Calculated properties

When a Cl-for-F substitution (Cl_F) (site 3 of 4) in sodium vanadium fluoride (NaVF₄) (space group #14) (1 of 32 replaced) is calculated with SOGGA, the net spin magnetisation per cell is 16 Bohr magnetons and the maximum local spin moment is 1.891 Bohr magnetons.
We ran PBEsol on a C-for-N substitution (CN) (next to 2 Mg and 2 Ta) in magnesium tantalum nitride (MgTa₂N₄) (space group #63) (1 of 24 replaced) and found that its net spin magnetisation per cell is 1 Bohr magnetons and its maximum local spin moment is 0.375 Bohr magnetons.
We ran rVV10 on As substituting for S in LuSBr (space group Pmmn) (1 in 8) and found that its net spin magnetisation per cell is 1 Bohr magnetons and its maximum local spin moment is 0.445 Bohr magnetons.
We ran PBEsol on the neutral Ti self-interstitial (Tiᵢ) in zinc hexafluorotitanate (space group #225) (cell size N_atoms = 32) and found that its net spin magnetisation per cell is 4 Bohr magnetons and its maximum local spin moment is 1.611 Bohr magnetons.